{"compound": "Cu1 Sn4", "space_group": "No. 68", "system": "+1% uniaxial strain along [010]", "method": "DFT (PBEsol)", "longest Cu bond length in the first coordination shell [Å]": 2.770, "average strain perpendicular to the loading direction [%]": -0.174}
{"compound": "epsilon1-Cu₃Ge", "space_group": "No. 59", "system": "-1% uniaxial strain along [001]", "method": "DFT (r2SCAN)", "longest Cu bond length in the first coordination shell [Å]": 2.648, "average strain perpendicular to the loading direction [%]": 0.383}
{"compound": "Cu2CdSnSTe3", "space_group": "Cm", "system": "at 0.5 GPa", "method": "DFT (r2SCAN)", "longest Cu bond length in the first coordination shell [Å]": 2.282, "relative volume change [%]": -0.912}
{"compound": "Ag1 Cu1 S6 Sc2 Sn2", "space_group": "No. 8", "system": "-1% uniaxial strain along [100]", "method": "DFT (r2SCAN)", "longest Cu bond length in the first coordination shell [Å]": 2.369, "average strain perpendicular to the loading direction [%]": 0.176}
{"compound": "Cr1 Cu1 Te4", "space_group": "No. 10", "system": "-1.5% biaxial strain in the (100) plane", "method": "DFT (r2SCAN)", "longest Cu bond length in the first coordination shell [Å]": 2.550, "out-of-plane strain normal to (100) [%]": 0.904}
{"compound": "KLiCu2Br4", "space_group": "I222", "system": "-0.5% uniaxial strain along [010]", "method": "hybrid DFT (HSE06)", "longest Cu bond length in the first coordination shell [Å]": 2.676}
{"compound": "Cu3 Ni3 Sn2", "space_group": "No. 69", "system": "+3% biaxial strain in the (100) plane", "method": "DFT (r2SCAN)", "longest Cu bond length in the first coordination shell [Å]": 2.768, "out-of-plane strain normal to (100) [%]": -4.413}
{"compound": "orthorhombic CuGeO3", "space_group": "Pmma", "system": "+0.5% biaxial strain in the (001) plane", "method": "r2SCAN+D3(BJ)", "remark": "not the ground state", "longest Cu bond length in the first coordination shell [Å]": 1.935, "out-of-plane strain normal to (001) [%]": -0.532}